Computed values

interstitial H at the Σ3 (112)[1-10] symmetric tilt grain boundary in diamond-cubic Si, in charge state -1, with 1.45 nm² of boundary area per solute atom by DFT (PBEsol) (remark: not checked against measurements; no finite-size charge correction) -> minimum segregation energy over all sites, relative to an interstitial site in bulk Si (negative if bound) -0.47 eV